Computed values

When the reaction Ru(CH3C(O)CC(CH3)O)* → Ru* + CH3C(O)CC(CH3)O* on Ru/Si-terminated CsCl-type RuSi(110) is calculated with harmonic transition-state theory on RPBE//rev-vdW-DF2 (remark: the saddle has no imaginary mode on a rigid slab), the log10 of the forward rate constant in s⁻¹ (200 °C) is 5.6, the log10 of the forward rate constant in s⁻¹ (300 °C) is 6.8, the log10 of the forward rate constant in s⁻¹ (400 °C) is 7.6 and the log10 of the backward rate constant in s⁻¹ (300 °C, per site at unit coverages) is 9.6.
When cleavage of chlorine from surface-bound SiClI<sub>2</sub>, with SiI<sub>2</sub> and Cl both staying adsorbed, on tetragonal MoSi<sub>2</sub>(112) terminated by silicon is calculated with harmonic transition-state theory on optB88-vdW//rev-vdW-DF2 (remark: the same calculation in rev-vdW-DF2 missed its lab check on barriers; the saddle is mainly another motion than the bond's breaking), the log10 of the forward rate constant in s⁻¹ (200 °C) is 10.1, the log10 of the forward rate constant in s⁻¹ (300 °C) is 10.5 and the log10 of the forward rate constant in s⁻¹ (400 °C) is 10.8.
When the carbon-depositing step CCCC* → CCC* + C* on the (321) face of molybdenum is calculated with harmonic transition-state theory on RPBE//rev-vdW-DF2 (remark: the saddle has no imaginary mode on a rigid slab), the log10 of the forward rate constant in s⁻¹ (200 °C) is 1.6, the log10 of the forward rate constant in s⁻¹ (300 °C) is 3.6, the log10 of the forward rate constant in s⁻¹ (400 °C) is 5.0 and the log10 of the backward rate constant in s⁻¹ (300 °C, per site at unit coverages) is 1.4.
We ran harmonic transition-state theory on rev-vdW-DF2 on the dissociation of adsorbed OH into adsorbed H and O on Ru(10-11) (remark: this method missed its lab check on barriers) and found that its log10 of the forward rate constant in s⁻¹ (200 °C) is 6.9, its log10 of the forward rate constant in s⁻¹ (300 °C) is 7.9, its log10 of the forward rate constant in s⁻¹ (400 °C) is 8.7 and its log10 of the backward rate constant in s⁻¹ (300 °C, per site at unit coverages) is 2.1.
We ran harmonic transition-state theory on optB88-vdW//rev-vdW-DF2 on the reaction Al(acac)* → Al* + acac* on Rh(111) (acac: acetylacetonate) (remark: the same calculation in rev-vdW-DF2 missed its lab check on barriers) and found that its log10 of the forward rate constant in s⁻¹ (200 °C) is -7.0, its log10 of the forward rate constant in s⁻¹ (300 °C) is -3.8, its log10 of the forward rate constant in s⁻¹ (400 °C) is -1.6 and its log10 of the backward rate constant in s⁻¹ (300 °C, per site at unit coverages) is 9.8.
When the dissociation of adsorbed HCl into adsorbed Cl and H on Cu(111) is calculated with harmonic transition-state theory on rev-vdW-DF2 (remark: this method missed its lab check on barriers), the log10 of the forward rate constant in s⁻¹ (200 °C) is 10.5, the log10 of the forward rate constant in s⁻¹ (300 °C) is 10.8, the log10 of the forward rate constant in s⁻¹ (400 °C) is 10.9, the log10 of the backward rate constant in s⁻¹ (300 °C, per site at unit coverages) is 2.9 and the log10 of the reaction probability per collision from the gas (300 °C) is -1.2.
We ran harmonic transition-state theory on optB88-vdW//rev-vdW-DF2 on the elementary step CH<sub>3</sub>NH<sub>2</sub>* → CH<sub>2</sub>NH<sub>2</sub>* + H* at the Al/Sc-terminated (111) surface of Al<sub>3</sub>Sc (remark: the same calculation in rev-vdW-DF2 missed its lab check on barriers) and found that its log10 of the forward rate constant in s⁻¹ (200 °C) is -0.7, its log10 of the forward rate constant in s⁻¹ (300 °C) is 1.6, its log10 of the forward rate constant in s⁻¹ (400 °C) is 3.2, its log10 of the backward rate constant in s⁻¹ (300 °C, per site at unit coverages) is 2.4 and its log10 of the reaction probability per collision from the gas (300 °C) is -4.8.
We ran harmonic transition-state theory on rev-vdW-DF2 on the elementary step CH<sub>2</sub>* → CH* + H* on the Si-terminated (111) surface of CoSi<sub>2</sub> at a preadsorbed Si coverage of 16.1 nm⁻² (surface cell area 1.12 nm²) (remark: this method missed its lab check on clean surfaces' barriers) and found that its log10 of the forward rate constant in s⁻¹ (200 °C) is -3.4, its log10 of the forward rate constant in s⁻¹ (300 °C) is -0.5, its log10 of the forward rate constant in s⁻¹ (400 °C) is 1.5 and its log10 of the backward rate constant in s⁻¹ (300 °C, per site at unit coverages) is 4.0.
We ran harmonic transition-state theory on RPBE//rev-vdW-DF2 on the reaction cyclo[C(CH3)N(CH3)SiHN(CH3)]* → SiHN(C(CH3)(NCH3))(CH3)* on Ir(111) and found that its log10 of the forward rate constant in s⁻¹ (200 °C) is 4.8, its log10 of the forward rate constant in s⁻¹ (300 °C) is 6.3, its log10 of the forward rate constant in s⁻¹ (400 °C) is 7.4 and its log10 of the backward rate constant in s⁻¹ (300 °C) is 4.4.
We ran harmonic transition-state theory on rev-vdW-DF2 on the reaction Cu(acac)2* → Cu(CH3C(O)CHC(CH2)O)(acac)* + H* on Al-terminated θ-CuAl2(001) precovered with 15.9 Al per nm² (1.83 nm² cell, acac: acetylacetonate) (remark: this method missed its lab check on clean surfaces' barriers; a bond is so stretched that an adsorbate may be little more than its pieces; an adsorbed state may be short-lived; it may split as it lands; may be too fast, as any rise to the separated fragments isn't counted) and found that its log10 of the forward rate constant in s⁻¹ (200 °C) is 0.6, its log10 of the forward rate constant in s⁻¹ (300 °C) is 2.6 and its log10 of the forward rate constant in s⁻¹ (400 °C) is 4.0.
When the reaction TiCpCl* → Ti(Cp)* + Cl* on Si-terminated C49-TiSi2(021) (axes a < c < b) is calculated with harmonic transition-state theory on r2SCAN+rVV10//rev-vdW-DF2 (remark: the same calculation in rev-vdW-DF2 missed its lab check on barriers; the surface itself rearranges; the saddle has no imaginary mode on a rigid slab; the barrier may be far too high, as the path may not begin at the reactant's lowest pose), the log10 of the forward rate constant in s⁻¹ (200 °C) is 5.6, the log10 of the forward rate constant in s⁻¹ (300 °C) is 6.9 and the log10 of the forward rate constant in s⁻¹ (400 °C) is 7.8.
When the reaction Mo(N(CH3)2)2(NH2)* → Mo(N(CH3)2)(NH2)* + N(CH3)2* on Mo/N-terminated β-Mo2N(001) is calculated with harmonic transition-state theory on rev-vdW-DF2 (remark: this method missed its lab check on barriers), the log10 of the forward rate constant in s⁻¹ (200 °C) is 6.0, the log10 of the forward rate constant in s⁻¹ (300 °C) is 6.9, the log10 of the forward rate constant in s⁻¹ (400 °C) is 7.5 and the log10 of the backward rate constant in s⁻¹ (300 °C, per site at unit coverages) is 6.8.
We ran harmonic transition-state theory on RPBE//rev-vdW-DF2 on the reaction Al(N(CH3)2)Cl* → Al(N(CH3)2)* + Cl* on Al/Rh-terminated RhAl(110) and found that its log10 of the forward rate constant in s⁻¹ (200 °C) is 8.5, its log10 of the forward rate constant in s⁻¹ (300 °C) is 9.5, its log10 of the forward rate constant in s⁻¹ (400 °C) is 10.1 and its log10 of the backward rate constant in s⁻¹ (300 °C, per site at unit coverages) is 10.9.
We ran harmonic transition-state theory on rev-vdW-DF2 on the elementary step CCCHCO* + * → CHCC* + CO* on Co(0001) (remark: this method missed its lab check on barriers) and found that its log10 of the forward rate constant in s⁻¹ (200 °C) is 8.2, its log10 of the forward rate constant in s⁻¹ (300 °C) is 9.2, its log10 of the forward rate constant in s⁻¹ (400 °C) is 9.9 and its log10 of the backward rate constant in s⁻¹ (300 °C, per site at unit coverages) is 4.5.
We ran harmonic transition-state theory on r2SCAN+rVV10//rev-vdW-DF2 on the reaction AlBrI2* → AlI2* + Br* on Al-terminated γ-TiAl(110) (remark: the same calculation in rev-vdW-DF2 missed its lab check on barriers; the slab's lower magnetic state isn't used) and found that its log10 of the forward rate constant in s⁻¹ (200 °C) is 11.5, its log10 of the forward rate constant in s⁻¹ (300 °C) is 11.7, its log10 of the forward rate constant in s⁻¹ (400 °C) is 11.8, its log10 of the backward rate constant in s⁻¹ (300 °C, per site at unit coverages) is 11.7 and its log10 of the reaction probability per collision from the gas (300 °C) is 0.0.
When cyclo[CH<sub>2</sub>CH<sub>2</sub>CH<sub>2</sub>CH<sub>2</sub>CH<sub>2</sub>CH]* → cyclo[CH<sub>2</sub>CH<sub>2</sub>CH<sub>2</sub>CH<sub>2</sub>CHCH]* + H* on Si-terminated tetragonal WSi<sub>2</sub>(112) is calculated with harmonic transition-state theory on RPBE//rev-vdW-DF2, the log10 of the forward rate constant in s⁻¹ (200 °C) is -4.4, the log10 of the forward rate constant in s⁻¹ (300 °C) is -1.4, the log10 of the forward rate constant in s⁻¹ (400 °C) is 0.8 and the log10 of the backward rate constant in s⁻¹ (300 °C, per site at unit coverages) is 0.8.